Density: theory against experiment

AgHgAsS3 (Cc). Calculations give 5.74 g/cm³ with HSE06, 5.85 g/cm³ with r²SCAN, 6.05 g/cm³ with r²SCAN+rVV10 and 5.616 g/cm³ with PBE. Measurements give 6.11 g/cm³ (laffittite) and 6.15 g/cm³ (laffittite, calculated from lattice parameters, X-ray).

apatite-type Ba5Os3O15Cl. Calculations give 6.24 g/cm³ with r²SCAN. Experiment gives 6.29 g/cm³ (apatite).

Hg3S2ICl (C2/m). Calculations give 6.98 g/cm³ with r²SCAN+rVV10. Measurements give 7.13 g/cm³ (monoclinic, calculated from X-ray cell).

Mg2NiH4 (C2/c). Calculations give 2.77 g/cm³ with r²SCAN and 2.8 g/cm³ with r²SCAN+rVV10. In the lab it is 2.685 g/cm³.

Dy2Si2O7 (P-1). Calculations give 6.26 g/cm³ with r²SCAN. In the lab it is 6.09 g/cm³ (type B (triclinic), powder, X-ray density) and 6.06 g/cm³ (type B (triclinic), powder, 293 K, pycnometer).

ICl3 (P-1). Calculations give 3.28 g/cm³ with r²SCAN+rVV10, 3.17 g/cm³ with r²SCAN+D4, 2.891 g/cm³ with HSE06+D3 and 3.22 g/cm³ with rev-vdW-DF2. In the lab it is 3.202 g/cm³ (269 K).

t-ZrO2. Calculations give 6.035 g/cm³ with r²SCAN, 6.149 g/cm³ with PBEsol, 6.09 g/cm³ with r²SCAN+rVV10, 6.11 g/cm³ with PBE0, 5.907 g/cm³ with PBE, 6.06 g/cm³ with vdW-DF3-opt2, 6.11 g/cm³ with HSE06 and 6.304 g/cm³ with LDA. In the lab it is 5.94 g/cm³ (tetragonal), 6.1 g/cm³ (tetragonal) and 5.86 g/cm³ (tetragonal).

SrSi (Cmcm). Calculations give 3.694 g/cm³ with LDA and 3.585 g/cm³ with PBEsol. Measurements give 3.47 g/cm³ (CrB type (CaSi isotype), single crystal, X-ray density) and 3.39 g/cm³ (CrB type (CaSi isotype), single crystal).

CsCl-type RuSi (Pm-3m). Calculations give 8.471 g/cm³ with PBE, 8.92 g/cm³ with HSEsol, 8.67 g/cm³ with r²SCAN, 8.72 g/cm³ with r²SCAN+rVV10, 8.77 g/cm³ with r²SCANh, 8.85 g/cm³ with LDA and 8.7 g/cm³ with PBEsol. In the lab it is 8.5 g/cm³ (β, B2).

orthorhombic CsMnO4. Calculations give 3.418 g/cm³ with HSE06. In the lab it is 3.597 g/cm³ (orthorhombic), 3.6 g/cm³ and 3.507 g/cm³.

CsCl-type TlCl. Calculations give 6.731 g/cm³ with PBE, 7.29 g/cm³ with r²SCAN+rVV10, 7.18 g/cm³ with optB86b-vdW, 7.04 g/cm³ with r²SCAN, 6.84 g/cm³ with PBE0, 7.04 g/cm³ with r²SCANh, 7.454 g/cm³ with PBEsol and 7.35 g/cm³ with HSEsol. In the lab it is 7 g/cm³ (288 to 298 K), 7.02 g/cm³ and 7.005 g/cm³ (single crystal).

K3BAs2 (C2/c). Calculations give 2.52 g/cm³ with rev-vdW-DF2, 2.54 g/cm³ with r²SCAN+rVV10, 2.48 g/cm³ with r²SCAN, 2.437 g/cm³ with HSE06 and 2.41 g/cm³ with PBE. In the lab it is 2.464 g/cm³ (monoclinic, calculated from X-ray cell) and 2.468 g/cm³ (monoclinic, calculated from X-ray cell).

cubic K2PtBr6. Calculations give 4.484 g/cm³ with r²SCAN, 4.67 g/cm³ with r²SCAN+rVV10, 4.65 g/cm³ with r²SCAN+D3 and 4.62 g/cm³ with rev-vdW-DF2. Experiment gives 4.57 g/cm³ (J1_1 type, X-ray density), 4.66 g/cm³ and 4.54 g/cm³.

Lu2O2S (P-3m1). Calculations give 9.15 g/cm³ with HSE06+D3, 9.088 g/cm³ with PBEsol, 8.92 g/cm³ with rev-vdW-DF2, 8.95 g/cm³ with r²SCAN, 9.04 g/cm³ with r²SCAN+rVV10, 8.87 g/cm³ with HSE06, 8.77 g/cm³ with PBE and 9.02 g/cm³ with r²SCAN+D4. In the lab it is 8.9 g/cm³ and 9.02 g/cm³ (hexagonal).

xilingolite (Pb3Bi2S6). Calculations give 7.1 g/cm³ with r²SCAN+rVV10. In the lab it is 7.08 g/cm³ (xilingolite, directly measured) and 7.07 g/cm³ (xilingolite, calculated from measured cell, X-ray cell).

UB12 (Fm-3m). Calculations give 5.93 g/cm³ with r²SCAN+rVV10, 5.91 g/cm³ with PBE and 5.91 g/cm³ with r²SCAN. Experiment gives 5.87 g/cm³ (X-ray density), 5.85 g/cm³ (cubic, theoretical density) and 5820 kg/m³, or 5.82 g/cm³ (UB12 type).